Q: What does r2SCAN give for near-interface O vacancy in Al2O3/Si(001) (1.4 Å into the amorphous Al2O3 film, measured from interface 1 (top (001) surface of Si in contact with Al2O3), mixed-coordination site (2 Al, 1 Si)) (remark: one site in one model; shallow levels aren't counted; a nearby site is lower; a lower state of another sort isn't counted)?
A: The preferred charge state for a Fermi level at the Si valence-band edge is 1 e and the equilibrium defect charge for the Fermi level at EC of Si is 0.00 e.

Q: What does r²SCAN+rVV10 on rev-vdW-DF2 geometries give for an ordered monolayer of the thiol C6HF5S (R-SH → RS* + ½ H2, R = pentafluorophenyl) on bare Au(111) surface (3.43 × 10¹⁴ molecules/cm², 2 per cell) (remark: not checked against measurements; without the herringbone reconstruction)?
A: The substrate work function before coating is 5.28 eV.

Task: estimate the HSE06-D3(BJ)//r²SCAN+rVV10 result for the reaction [C4H12NSi]* + Mo(C6H6)2 → [C4H12NSi]Mo(C6H6)* + C6H6 at a full inhibitor layer of bis(dimethylamino)dimethylsilane (bound by SiMe2(NMe2)2 + H* → SiC4H12N* + C2H7N; 2.1 per nm²) on amorphous SiO2 with 4.1 OH per nm² (1.45 nm² cell) (remark: not checked against measurements; a structure isn't fully relaxed; from a constrained structure, not a true saddle; one patch of a glass that a learned potential made; the slab has a lower form).
Answer: apparent barrier (transition state vs. separated reactants) 1.20 eV

Task: estimate the PBEsol + defect scattering theory result for a Ru vacancy defect (VRu) in Ru2Al3 (space group I4/mmm, No. 139) (remark: not checked against measurements).
Answer: direction-averaged residual resistivity per atomic percent in the dilute limit 25.6 μΩ cm per at.%